Simulation summary

r²SCAN+rVV10 run on Al2NaBr8 (C2/m) finished: formation energy = -1.18 eV/atom
DFT (r2SCAN) run on Sn2PtNiZr2 (Pm) finished: electron occupation of the 4d subshell per zirconium atom = 3.0, zirconium 4d band centre (filled states only, valence band top at zero) = -2.10 eV, electron occupation of the 3d subshell per nickel atom = 8.8, nickel 3d band centre (filled states only, valence band top at zero) = -2.05 eV, electron occupation of the 5d subshell per platinum atom = 8.9, platinum 5d band centre (filled states only, valence band top at zero) = -3.90 eV